DFT (PBEsol) run on SnGeSeTe(010) slab [R3m], 6.3 Å thin film finished: mean distance to the nearest neighbour = 2.638 Å, distance between the film's outermost nuclei = 4.195 Å, shortest distance between two atoms = 2.556 Å
PBE+D3 run on Al5P4As [Cm], neutral phosphorus-site vacancy (site 1 of 2), 30-atom supercell, referenced to the pure elements (remark: doubtful: it includes the strain energy of another functional's geometry) finished: formation energy = 4.3 eV
r2SCAN meta-GGA run on NbTa2Si6 [C222] finished: density of states within about 0.4 eV of the Fermi level = 0.287 states/eV per atom
DFT (PBE) run on δ-Ni3Ta(100) slab, 8.5 Å thin film finished: mean distance to the nearest neighbour = 2.509 Å, distance between the film's outermost nuclei = 6.379 Å, shortest distance between two atoms = 2.459 Å
RPBE run on Ti7C2N5 [C2/m] finished: volume = 10 Å³/atom
DFT (PBEsol) run on wurtzite ZnSe(10-10) slab [P63mc], 3.4 Å thin film finished: mean distance to the nearest neighbour = 2.369 Å, distance between the film's outermost nuclei = 1.676 Å, shortest distance between two atoms = 2.369 Å
DFT (PBE) run on NiCoGeSi [Pmn21] finished: formation energy = -0.4 eV/atom
DFT (PBEsol) run on InGaAlP3 [P3m1] finished: volume = 22 Å³/atom
r2SCAN meta-GGA run on norsethite MgBaC2O6(11-20) slab [R-3m], 7.6 Å thin film finished: calculated band gap = 4.4 eV
PBEsol+D3 run on GaInP2(11-20) slab [P3m1], 6.0 Å thin film finished: ionization potential = 5.6 eV
rev-vdW-DF2 run on Pd2TeSe3 [P21], 2D form, number of layers: 1 (remark: doubtful) finished: ionization potential = 5.4 eV
DFT (PBE) run on Li4GeO4 [Cmcm], neutral O vacancy (site 2 of 2), 36-atom cell, from the pure elements (remark: doubtful: it includes the strain energy of another functional's geometry) finished: formation energy = 4.3 eV